When hexagonal K5SeCl3 (P-62m, #189) is calculated with DFT-LDA (remark: doubtful), the hole mass (harmonic mean over directions) is 1.242 m_e.
We ran MS2 on cubic TiV2 (Fd-3m, #227) (uniaxial strain ∥ [111]: +1.5%, transverse dimensions constant) and found that its density of states within about 0.2 eV of the Fermi level is 2.755 states/eV per atom.
When hexagonal Sc2ZnGeO6 (P-6m2, #187) is calculated with rigid-ion Morse (force field), the elastic constant C11 is 178.4 GPa, the elastic constant C12 is 277.6 GPa, the elastic constant C13 is 108.0 GPa, the elastic constant C33 is 202.0 GPa and the elastic constant C44 is 71.73 GPa.
When Cs2PbSnI6 (Pmc21) (+0.75% biaxial strain in the (001) plane) is calculated with DFT-LDA, the mean electron effective mass is 0.47 m_e.
When trigonal AgInPCl (P3m1, #156) ((10-10) in-plane biaxial strain of +3%) is calculated with HSE06@PBE, the computed smallest direct gap is 1.248 eV.
When a sheet of GeSnSe4 is calculated with PBE0@PBE, the computed smallest direct gap is 1.578 eV.
When rhombohedral Ta2SSe3 (R3m, #160) is calculated with PBE+D3(BJ), the lattice constant a is 6.792 Å, the lattice constant c is 18.61 Å, the density is 8.456 g/cm³, the mean distance to the nearest neighbour is 2.533 Å, the shortest distance from S to its first shell of neighbours is 2.459 Å and the longest distance from S to its first shell of neighbours is 2.462 Å.
We ran HSE06 hybrid DFT on a 2D sheet of ZnGa2Se4 (using the ZnGa2S4 cell parameters) and found that its ionization energy is 4.79 eV.
When tetragonal CdMg2ZnTe4 (P-42m, #111) (-1% strain applied along the [100] axis) is calculated with CHGNet 0.3.0+D3(BJ) (machine-learned potential), the volume is 32.1 Å³/atom.
When orthorhombic Lu3Cr6NiC2 (Cmcm, #63) is calculated with DFT (PBE), the net magnetic moment is 0.00 μB/atom.
We ran r2SCAN meta-GGA on trigonal CaMg2Bi2 (P-3m1, #164) (-1% strain applied along the [1-100] axis) and found that its energy relative to the unstrained cell is 0.629 meV/atom and its uniaxial stress, positive in tension is -0.655 GPa.
We ran PBE+D3 on rhombohedral In2TeSe (R3m, #160) and found that its formation energy is -0.45 eV/atom.